## ZrTiGe2N5 (P-6m2)
DFT (r2SCAN) results
volume: 11.9 Å³ per atom

## orthorhombic dicalcium silicide
hybrid DFT (HSE06) results
calculated least direct gap: 0.71 eV
lab value: band gap = 0.9 eV (298 K, from conductivity slope or optical absorption edge, not stated which)